Calculated properties

Compound, Symmetry, Theory, Average volume per atom [Å^3/atom]
GaZnAgIr, F-43m, hybrid DFT (HSE06), 14.8
RuNbTi₂N₄, P-6m2, DFT (r2SCAN), 10.1
C₁₀H₄Cl₂N₄Se₄, P2₁/c, r²SCAN+D3(BJ), 14.5
ordered Mg₀.₃₇₅Cd₀.₆₂₅S, R3m, DFT (PBEsol), 23.9